DFT results

When FeYSi (P4/nmm, #129) is calculated with HSE06, the density of states within about 0.4 eV of the Fermi energy is 0.497 states/eV per atom.
We ran HSEsol on Pt2CuZn (R-3m) and found that its density of states within about 0.4 eV of the Fermi energy is 0.377 states/eV per atom.
When a Pb_As center (4-fold site) in CdAs4 (P2_1/c, #14) (1 out of 24) is calculated with HISS, the density of states within about 0.4 eV of the Fermi energy is 0.083 states/eV per atom.
When a W_Ta center (site 1 of 3) in Nb2Ta3TiC3 (P3m1, #156) (1 out of 12) is calculated with OFR2, the density of states within about 0.4 eV of the Fermi energy is 0.469 states/eV per atom.
When Sc2PAs (P4/mmm, #123) is calculated with HISS, the density of states within about 0.4 eV of the Fermi energy is 0.055 states/eV per atom.
We ran HSE06 on a neutral Vac_Yb center in cubic Laves phase Ir2Yb (cell size N_atoms = 24) (remark: doubtful: the average over energy may be far from the value at the Fermi level itself, and can even change the other way) and found that its density of states within about 0.4 eV of the Fermi energy is 0.513 states/eV per atom.
When a neutral Vac_Mo center in AlRh2Mo (P4/mmm, #123) (cell size N_atoms = 32) is calculated with r2SCAN, the density of states within about 0.4 eV of the Fermi energy is 0.491 states/eV per atom.
We ran r2SCAN on a Se_Sb center (next to 4 In) in AlIn4As3Sb2 (R3m, #160) (1 out of 8) and found that its density of states within about 0.4 eV of the Fermi energy is 0.121 states/eV per atom.
We ran OFR2 on Ga2ZnCuRh4 (P4/mmm, #123) (remark: doubtful: the average over energy may be far from the value at the Fermi level itself, and can even change the other way) and found that its density of states within about 0.4 eV of the Fermi energy is 0.638 states/eV per atom.
We ran AM05 on MoNb2Si2 (P4/mbm, #127) and found that its density of states within about 0.4 eV of the Fermi energy is 0.644 states/eV per atom.
We ran r2SCAN on Al5AgCoRu3 (Cm, #8) and found that its density of states within about 0.4 eV of the Fermi energy is 0.360 states/eV per atom, its spin polarisation of the electronic states near the Fermi level is -20.06 % and its maximum atom-resolved spin moment is 2.061 μ_B.
When a N_O center in ZrHf3O (Pm-3m, #221) (1 out of 8) is calculated with r2SCAN, the density of states within about 0.4 eV of the Fermi energy is 0.690 states/eV per atom.